First-principles data

Formula & Symmetry & System & Functional & Result \\
\hline
BiTaNa$_2$O$_6$ & R3, rhombohedral & under biaxial strain of -0.8% in the (10$\bar{1}$0) plane & MACE-MPA-0 (machine-learned potential) & ΔE vs. the undeformed cell 1.189 meV per atom; mean in-plane stress σ$_∥$ (positive = tensile) -1.843 GPa \\
CdZn$_2$HgSSe$_3$ & Cm, monoclinic & under biaxial strain of +1.5% in the (001) plane & AM05 & ΔE vs. the undeformed cell 2.526 meV per atom; mean in-plane stress σ$_∥$ (positive = tensile) 1.123 GPa \\
NbFr$_2$SeCl$_5$ & I4mm, tetragonal & +3% [001] uniaxial strain & r²SCAN & ΔE vs. the undeformed cell 0.826 meV per atom; σ (uniaxial, tension positive) 0.293 GPa \\
BeO & P42/mnm & +1.2% biaxial strain in the (001) plane & r2SCAN+rVV10 & ΔE vs. the undeformed cell 2.464 meV per atom; mean in-plane stress σ$_∥$ (positive = tensile) 5.071 GPa \\
ilmenite-type TiZnO$_3$ & - & ε = +2.25% along [0001], all other strain components zero & rigid-ion Morse (force field) & ΔE vs. the undeformed cell 4.282 meV per atom; σ (uniaxial, tension positive) 5.719 GPa \\
Mg2SiO4 & Fd-3m & +3% biaxial strain in the (110) plane, other dimensions held & PBEsol & ΔE vs. the undeformed cell 21.85 meV per atom; mean in-plane stress σ$_∥$ (positive = tensile) 11.58 GPa \\
Ti2TaNbCu8 & C2/m & +2% biaxial strain in the (010) plane, other dimensions held & PET-OMAD-S (machine-learned potential) & ΔE vs. the undeformed cell 11.76 meV per atom; mean in-plane stress σ$_∥$ (positive = tensile) 6.897 GPa \\
Pb$_2$ZnMgBr$_8$ & C2/m, monoclinic & ε = -4.5% along [010], all other strain components zero & rVV10 & ΔE vs. the undeformed cell 9.157 meV per atom; σ (uniaxial, tension positive) -2.236 GPa \\